Simulation summary

With DFT-PBEsol, we obtain for TlAlPAs (space group No. 25) a softest optical mode frequency at q = 0 (negative if unstable) of 58.18 cm-1.
Calculations on Ga3PAs2 (space group Cc) with GFN1-xTB (tight binding) yield an atomic volume of 23.5 Å^3/atom.
Calculations on GaBNAs (space group No. 187) with r2SCAN+D3(BJ) yield an atomic volume of 16.9 Å^3/atom.
Calculations on Al3B5N8 (space group No. 156) with PET-OMat-S (machine-learned potential) (remark: doubtful: it includes the strain energy of another functional's geometry) yield a ΔEf of -0.58 eV/atom.